Compound; Case; Method; Remark; Result
the reaction HCOOH* → CHOH* + O* on Ru(0001) precovered with 1.3 (Cp) per nm²; 1.59 nm² cell; optB88-vdW//rev-vdW-DF2; "the same calculation in rev-vdW-DF2 missed its lab check on clean surfaces' barriers; any barrier to entering the layer is left out"; saddle-point energy with respect to the gaseous reactant -0.05 eV
MoO2I2(ads) → MoOI2(ads) + O(ads) on Mo(321) at a CH3 precoverage of 7.2 nm⁻²; 1.11 nm² cell; rev-vdW-DF2; "this method missed its lab check on clean surfaces' barriers; the saddle has no imaginary mode on a rigid slab; the layer rearranges into a higher form than its reference, and a lower one may exist; the search may have missed a lower arrangement of the layer"; "saddle-point energy with respect to the gaseous reactant -3.29 eV; coverage-induced shift of the transition-state energy from its clean-surface value, both relative to the gas phase 3.58 eV"
the reaction HCOOH* → HCOO* + H* on Rh(111) precovered with 1.9 (MeCp) per nm²; 1.57 nm² cell; optB88-vdW//rev-vdW-DF2; "the same calculation in rev-vdW-DF2 missed its lab check on clean surfaces' barriers; any barrier to entering the layer is left out"; saddle-point energy with respect to the gaseous reactant -0.50 eV
the reaction CH3OH* → CH2OH* + H* on Ir(211) precovered with 12.8 F per nm²; 1.09 nm² cell; optB88-vdW//rev-vdW-DF2; "the same calculation in rev-vdW-DF2 missed its lab check on clean surfaces' barriers; any barrier to entering the layer is left out"; saddle-point energy with respect to the gaseous reactant -0.93 eV
reaction Si3H8* → SiH3SiH2* + SiH3* on Ni-terminated δ-Ni2Si(100) (axes b < a < c) precovered with 2.9 CH2CHCH2 per nm²; 1.05 nm² cell; optB88-vdW//rev-vdW-DF2; "the same calculation in rev-vdW-DF2 missed its lab check on clean surfaces' barriers; the layer rearranges into a higher form than its reference, and a lower one may exist"; saddle-point energy with respect to the gaseous reactant -1.22 eV
SiH3Cl(a) → SiH3(a) + Cl(a) on Si-terminated t-MoSi2(112) predosed to a coverage of 16.9 F atoms/nm²; 1.24 nm² cell; RPBE//rev-vdW-DF2; "the layer has a lower arrangement that the search missed; the surface itself rearranges; may include a further rebuilding of the surface"; "saddle-point energy with respect to the gaseous reactant 3.93 eV; coverage-induced shift of the transition-state energy from its clean-surface value, both relative to the gas phase 3.27 eV"